Computed values

With HSE06 on r²SCAN geometries, we obtain for a Ga atom (bonded to 4 O; 3.89 Å from the defect) at interstitial H (charge -1; as H on metal; nearest metals Zn at 1.5 Å, Ga at 2.5 Å, Ga at 2.7 Å, In at 2.9 Å and Ga at 3.0 Å) in amorphous phase of InGaZnO₄ (3 K/ps quench) (remark: such values missed their lab check; a learned potential made the glass; usually not the lowest form at this charge; includes a lasting rearrangement of the glass) a ⁷¹Ga NMR quadrupolar coupling parameter C_Q of -17.8 MHz.